First-principles data

At the ωB97M-V//ωB97X-D3(BJ) level, OH neutral loss (SnH<sub>2</sub>(OH)⁻ → SnH<sub>2</sub>⁻, gas phase) (remark: not checked against measurements) shows a ΔE<sub>diss</sub>(0 K) of 3.65 eV.
According to ωB97M-V//ωB97X-D3(BJ), HfCl⁻ formation by gas-phase elimination of atomic F from HfFCl⁻ (remark: not checked against measurements) has a ΔE<sub>diss</sub>(0 K) of 7.59 eV.
At the ωB97M-V//ωB97X-D3(BJ) level, CO neutral loss (FeI(CO)<sub>2</sub>⁻ → FeI(CO)⁻, gas phase) (remark: not checked against measurements; unsure, as CCSD(T) disagrees; spin-contaminated) shows a ΔE<sub>diss</sub>(0 K) of 1.22 eV.
At the ωB97M-V//ωB97X-D3(BJ) level, gas-phase cleavage of the parent ion PH<sub>2</sub>Cl⁺ into the fragment ion PH<sub>2</sub>⁺ and atomic Cl (remark: not checked against measurements) shows a ΔE<sub>diss</sub>(0 K) of 3.39 eV.
At the ωB97M-V//ωB97X-D3(BJ) level, the gas-phase dissociation HfCp2(OH)⁻ → HfCp2 + OH⁻ (remark: not checked against measurements; a ground state's spin is unsure; more diffuse functions might bind the anion more; the ion is at best metastable) shows a ΔE<sub>diss</sub>(0 K) of 3.81 eV.
According to ωB97M-V//ωB97X-D3(BJ), the gas-phase dissociation SiMe2Br⁻ → SiMeBr + CH3⁻ (remark: not checked against measurements) has a ΔE<sub>diss</sub>(0 K) of 3.96 eV.
At the ωB97M-V//ωB97X-D3(BJ) level, the gas-phase dissociation SnCl4(SMe2)⁻ → SnCl3(SMe2) + Cl⁻ (remark: not checked against measurements) shows a ΔE<sub>diss</sub>(0 K) of 2.13 eV.
According to ωB97M-V//ωB97X-D3(BJ), the gas-phase dissociation GeCl2(thf)⁺ → GeCl(thf)⁺ + Cl (thf: tetrahydrofuran) (remark: not checked against measurements) has a ΔE<sub>diss</sub>(0 K) of 1.58 eV.
According to ωB97M-V//ωB97X-D3(BJ), gas-phase cleavage of the parent ion In(SiCl<sub>3</sub>)Cl<sub>2</sub>⁺ into the fragment ion In(SiCl<sub>3</sub>)Cl⁺ and atomic Cl (remark: not checked against measurements) has a ΔE<sub>diss</sub>(0 K) of 1.27 eV.
At the ωB97M-V//ωB97X-D3(BJ) level, the gas-phase dissociation (COF)2⁻ → FCO⁻ (much stretched) + FCO (parent molecule: oxalyl fluoride) (remark: not checked against measurements) shows a ΔE<sub>diss</sub>(0 K) of 2.80 eV.
At the ωB97M-V//ωB97X-D3(BJ) level, the gas-phase dissociation SiMe3⁺ → SiMe2 + CH3⁺ (remark: not checked against measurements) shows a ΔE<sub>diss</sub>(0 K) of 6.26 eV.
At the ωB97M-V//ωB97X-D3(BJ) level, the gas-phase dissociation Sb(OMe)2⁺ → Sb(OMe)⁺ + OCH3 (remark: not checked against measurements) shows a ΔE<sub>diss</sub>(0 K) of 3.50 eV.
According to ωB97M-V//ωB97X-D3(BJ), the gas-phase dissociation GaH2(NEt2)⁺ → GaH2⁺ + NEt2 (remark: not checked against measurements) has a ΔE<sub>diss</sub>(0 K) of 2.61 eV.
At the ωB97M-V//ωB97X-D3(BJ) level, MoF<sub>2</sub>Cl⁻ formation by gas-phase elimination of atomic Cl from MoF<sub>2</sub>Cl<sub>2</sub>⁻ (remark: not checked against measurements) shows a ΔE<sub>diss</sub>(0 K) of 4.27 eV.
At the ωB97M-V//ωB97X-D3(BJ) level, the gas-phase dissociation Si(O)MeF⁺ → Si(O)Me + F⁺ (remark: not checked against measurements) shows a ΔE<sub>diss</sub>(0 K) of 13.45 eV.
According to ωB97M-V//ωB97X-D3(BJ), the gas-phase dissociation FeCpCl(CO)2⁻ → FeCp(CO)2 + Cl⁻ (remark: not checked against measurements) has a ΔE<sub>diss</sub>(0 K) of 0.83 eV.
According to ωB97M-V//ωB97X-D3(BJ), the gas-phase dissociation ZrCl4(NHMe2)⁺ (in loosely held pieces) → ZrCl4 + HNMe2⁺ (remark: not checked against measurements) has a ΔE<sub>diss</sub>(0 K) of 0.39 eV.
According to ωB97M-V//ωB97X-D3(BJ), the gas-phase dissociation Si(NMe2)2(NEtMe)⁺ → Si(NMe2)(NEtMe)⁺ + NMe2 (remark: not checked against measurements) has a ΔE<sub>diss</sub>(0 K) of 4.58 eV.
At the ωB97M-V//ωB97X-D3(BJ) level, the gas-phase dissociation AlH2(SMe)⁻ → AlH2⁻ + SMe (remark: not checked against measurements) shows a ΔE<sub>diss</sub>(0 K) of 3.11 eV.
According to ωB97M-V//ωB97X-D3(BJ), the gas-phase dissociation CHF2CH2⁺ (rearranged) → C2H3F + F⁺ (parent molecule: 2,2-difluoroethyl radical) (remark: not checked against measurements) has a ΔE<sub>diss</sub>(0 K) of 12.25 eV.
At the ωB97M-V//ωB97X-D3(BJ) level, the gas-phase dissociation Ta(NEt)Cl3⁻ → TaCl3⁻ + NEt (remark: not checked against measurements; a ground state's spin is unsure) shows a ΔE<sub>diss</sub>(0 K) of 5.91 eV.
At the ωB97M-V//ωB97X-D3(BJ) level, gas-phase fragmentation of the C<sub>2</sub>H⁻ anion to C⁻ and neutral CH (parent molecule: ethynyl radical) (remark: not checked against measurements) shows a ΔE<sub>diss</sub>(0 K) of 9.28 eV.
According to ωB97M-V//ωB97X-D3(BJ), SnCl<sub>3</sub>⁻ formation by gas-phase elimination of atomic Br from SnCl<sub>3</sub>Br⁻ (remark: not checked against measurements) has a ΔE<sub>diss</sub>(0 K) of 1.37 eV.
According to ωB97M-V//ωB97X-D3(BJ), the gas-phase dissociation LuMe3⁻ → LuMe2⁻ + CH3 (remark: not checked against measurements) has a ΔE<sub>diss</sub>(0 K) of 2.59 eV.